Simulation summary

According to a mean-field microkinetic model on optB88-vdW//rev-vdW-DF2 (worse than guessing on published processes), thermal ALD of MoSi2 on Si-terminated hexagonal MoSi2(10-11) from Mo((CH3)3CN)2(N(CH3)2)2, then Si2Cl6, then H2 (doses: 10 Pa for 2 s then 100 Pa for 10 s then 100 Pa for 10 s, with 5 s purges) (remark: this model missed its lab check; growth from the precursor alone may be false; the model has no sink for the precursor's carbon, so any that stays limits growth; some by-products' volatility is assumed; saturation is unsure, as dense layers rebuild the surface; no growth of MoSi2, with solid C favoured; that may be false, as this functional puts deposition too far uphill) has a net Mo growth per cycle (200 °C) of 0.00 atoms/nm² and a net Si growth per cycle (200 °C) of 0.00 atoms/nm².